Simulation summary

cubic Ag₃CuI₄ in P-43m (element: Ag) was studied in r2SCAN+rVV10, harmonic, where its root-mean-square displacement of Ag along one axis at 298 K by r2SCAN with dispersion forces equals 0.246 Å.
cubic PaMn₂ in Fd-3m was studied in r2SCAN, where its volume equals 16.4 Å³ per atom.
RbTlCr2V6O16 in P1 (temperature: 300) was studied in r2SCAN+U (remark: without scattering by spins), where its lattice thermal conductivity in its best direction at 300 K by the Boltzmann equation in r2SCAN+U equals 5.83 W/(m K), its mean lattice thermal conductivity with one isotope of each element at 300 K by the Boltzmann equation in r2SCAN+U equals 2.98 W/(m K), its lattice thermal conductivity along a at 300 K by the Boltzmann equation in r2SCAN+U equals 1.77 W/(m K), its lattice thermal conductivity along b at 300 K by the Boltzmann equation in r2SCAN+U equals 5.83 W/(m K) and its lattice thermal conductivity along c at 300 K by the Boltzmann equation in r2SCAN+U equals 1.73 W/(m K).
Within r2SCAN, orthorhombic LiMgMn₂GeAs(101) surface in Pmm2 is found to have a surface energy of 0.68 J/m².
Within PBEsol, Pd3Bi5Te in P3m1 is found to have a net magnetic moment of 0.00 μB per atom.
monoclinic Ba₂ErCl₇ in P2₁/c was studied in r2SCAN+rVV10, where its bulk modulus equals 37 GPa.
tetragonal Mg₂InH₂ in I4/mmm (spin-orbit: if heavy) was studied in phonons alone in r2SCAN, at 300 K, where its phonon-limited resistivity at 300 K in r2SCAN, with any correction for spin-orbit coupling equals 9.37 μΩ cm and its mean free path of electrons at 300 K in r2SCAN, with any correction for spin-orbit coupling equals 15.9 nm.
Within PBEsol, the (105) surface of SrPd2Al2 in I4/mmm is found to have a work function of 3.30 eV.
chalcopyrite MgGeAs₂ (wavelength: 670, thickness: 2500, diameter: 30, bias: 5, gap: HSE06, bands: semilocal, shift: 0.11) was studied in AMSET (on r2SCAN's bands) (remark: with an input set by hand), where its mobility of electrons in the photodiode equals 2227.1 cm²/(V s) and its mobility of holes in the photodiode equals 388.7 cm²/(V s).
orthorhombic RbGdTi₂O₆ in Cmc2₁ was studied in r2SCAN, where its largest atomic moment equals 6.88 μB, its magnetisation equals 0.00 T and its lead of parallel spins over the best other order equals -1 meV per magnetic atom.
Within r2SCAN, GaAlN2 in R3m (temperature: 300, grain: 20) is found to have a lattice thermal conductivity in its best direction at 300 K by the Boltzmann equation in r2SCAN of 149.59 W/(m K), a mean lattice thermal conductivity with one isotope of each element at 300 K by the Boltzmann equation in r2SCAN of 136.75 W/(m K), a share of the heat-carrying phonons' scattering that is by four-phonon collisions at 300 K by the Boltzmann equation in r2SCAN of 2.5 %, a free path beyond which half of the heat is carried at 300 K by the Boltzmann equation in r2SCAN of 192.4 nm, a lattice thermal conductivity along a at 300 K by the Boltzmann equation in r2SCAN of 149.59 W/(m K) and a lattice thermal conductivity along b at 300 K by the Boltzmann equation in r2SCAN of 149.59 W/(m K).
Within r2SCAN's bands fitted to HSE06's (with spin-orbit coupling), cubic RhPTe in P2₁3 (temperature: 600, bands: hse06, doping: 21) is found to have a band gap of the bands used, in HSE06 with spin-orbit coupling, negative for an overlap of 1.16 eV.
LaMg9Pd2 in I41/amd was studied in r2SCAN, with independent particles, where its film's extinction coefficient k at 193 nm equals 1.45 and its film's refractive index n at 193 nm equals 0.56.
monoclinic BaSrB₁₂O₈N₈ in C2 was studied in HSE06, where its formation energy equals -2.00 eV per atom.
monoclinic BiZn(OH)Te₂·5H₂O in Cm was studied in HSE06, where its calculated band gap equals 1.59 eV.
Within r2SCAN, L12 Ni₃Ge(111) surface is found to have a surface energy of 1.81 J/m².
Within r2SCAN+rVV10, the (120) surface of Sb3AsO6 in P21 is found to have a surface energy of 0.34 J/m².
orthorhombic BaCuScS₃ in Cmcm was studied in strained cells' levels (r2SCAN, without spin-orbit coupling), where its electrons' deformation potential equals 1.4 eV.
triclinic Ag₂TiO₃ in P-1 (temperature: 300) was studied in r2SCAN+U, where its lattice thermal conductivity along c at 300 K by the Boltzmann equation in r2SCAN+U equals 1.06 W/(m K).
Within r2SCAN, HgSe2 in P3121 is found to have a formation energy of -0.13 eV per atom.
Within r2SCAN, the (001) surface plane of wilkmanite (Ni₃Se₄) in C2/m is found to have a work function of 5.63 eV.
hexagonal InNbS₂ in P-6m2 was studied in r2SCAN, where its formation energy equals -1.04 eV per atom.
Within HSE06, orthorhombic Cs₅GeAs₃ in Pnma is found to have a net magnetic moment of 0.00 μB per atom.
NaSnCl3 in R3c was studied in r2SCAN+rVV10, where its lowest optical vibration at Γ equals 47 cm⁻¹, its highest vibration at Γ, with the longitudinal shift equals 260 cm⁻¹ and its mean frequency of the polar vibrations equals 102 cm⁻¹.
Within r2SCAN, tetragonal Ti₄NbN₅ in I4/m (spin-orbit: if heavy) is found to have a logarithmic mean energy of the phonons that couple in r2SCAN, with any correction for spin-orbit coupling of 28.1 meV, a London penetration depth without defects in r2SCAN, with any correction for spin-orbit coupling of 41 nm, a coherence length without defects in r2SCAN, with any correction for spin-orbit coupling of 35 nm, a spread of the superconducting gap over the Fermi surface in r2SCAN, with any correction for spin-orbit coupling of 75 %, a product of λ and the phonons' mean square energy in r2SCAN, with any correction for spin-orbit coupling of 1100 meV² and a depairing current density without defects of 173 MA/cm².
orthorhombic (NO)(BF₄) in P2₁2₁2₁ (element: O) was studied in the Bethe-Salpeter equation for an X-ray absorption spectrum (on r2SCAN's bands), where its cross-section at the first peak of the O K edge by the Bethe-Salpeter equation equals 9.90 Mb.
calcite-type GaBO₃ in R-3c was studied in r2SCAN+rVV10, where its density equals 5.02 g/cm³, its energy above competing phases equals -40 meV/atom and its cohesive energy equals 5.98 eV/atom.
Within r2SCAN+DMFT at 600 K with a fixed double counting, orthorhombic Co₂Ni₃As₂ in Ibam (remark: with mostly assumed scattering) is found to have a paramagnet's electronic thermal conductivity at 600 K by DMFT of 20.0 W/(m K).
Within r2SCAN, monoclinic Ca₂AgO₃ in C2/c is found to have a net magnetic moment of 0.00 μB per atom.
monoclinic Ba₂LaGaO₅ in P2₁/c was studied in r2SCAN, where its volume equals 17.4 Å³ per atom.
Within HSE06, trigonal BaGe₄O₉ in P321 is found to have a calculated band gap of 5.22 eV.
Within r2SCAN, orthorhombic NaCaDyZn₃O₆ in P2₁2₁2₁ is found to have a volume of 11.7 Å³ per atom.